Calculated properties

With MACE-MPA-0 (machine-learned potential), we obtain for LaYMn$_{2}$Co$_{2}$Sb$_{4}$ [C222] (remark: doubtful: it relaxed to a cell whose proportions differ from the given one's by over 8%) an E$_{f}$ of -0.4 eV atom⁻¹. In experiments on Mg2Ge (Fm-3m), the formation enthalpy is -115 kJ/mol. Calculations on magnesium germanide [P4/nmm] with LAK yield an E$_{f}$ of -0.1 eV atom⁻¹. With rev-vdW-DF2, we obtain for NaYIn$_{2}$Cl$_{6}$ [R3] an E$_{f}$ of -1.8 eV atom⁻¹. With WC, we obtain for TaCuAl [I4mm] an E$_{f}$ of -0.2 eV atom⁻¹. Calculations on Ca2AlO4 [I4/mmm] with SevenNet-0 (machine-learned potential) yield an E$_{f}$ of -2.8 eV atom⁻¹. With DFT-LDA, we obtain for MoCrN [P4/nmm] an E$_{f}$ of -0.5 eV atom⁻¹. With r²SCAN+D3(BJ), we obtain for WMo$_{2}$S$_{5}$Te [Cm] an E$_{f}$ of -0.9 eV atom⁻¹. Calculations on Ba$_{2}$ZrMnO$_{6}$ [Fm-3m] with r²SCAN (remark: not the ground state) yield an E$_{f}$ of -3.1 eV atom⁻¹. Calculations on Sr$_{6}$S$_{5}$Se [C2/m] with PET-OMAD-S (machine-learned potential) yield an E$_{f}$ of -2.2 eV atom⁻¹. Calculations on InSeS [P2$_{1}$/c] with DFT-LDA yield an E$_{f}$ of -0.4 eV atom⁻¹. With HSE, we obtain for Zn3Si5 [R-3m] (remark: doubtful: it includes the strain energy of another functional's geometry) an E$_{f}$ of 0.5 eV atom⁻¹. With r²SCAN, we obtain for NiSi$_{2}$P$_{3}$ [Imm2] an E$_{f}$ of -0.3 eV atom⁻¹.